DFT results

wolframite-type MgMoO₄, (001) surface, 4.9 Å thick film; DFT-PBEsol; electron affinity 4.0 eV
rhombohedral Na₄BaAs₂ (#166), (11-20) surface, 12.5 Å thick film; DFT-PBEsol; electron affinity 2.9 eV